Simulation summary

## HfZrC2 (space group R-3m), (0001) biaxial strain, ε = +1%
DFT (LDA) results
volume: 12 Å^3/atom

## BeGa2O4 (space group P2_1/m), (001) biaxial strain, ε = +1.2%
PET-OMat-S+D3(BJ) (machine-learned potential) results
strain energy: 2.068 meV/atom
mean in-plane normal stress in the tension-positive convention: 2.377 GPa

## SnGeC14 (space group Amm2)
GFN1-xTB (tight binding) results
aggregate shear-wave velocity VS: 6.920 km/s
Debye temperature derived from elastic moduli: 1183 K

## SnGeSeTe (space group R3m), +1% biaxial strain in the (11-20) plane, other dimensions held
DFT-PBE results
remark: doubtful
electron band mass: 0.35 m0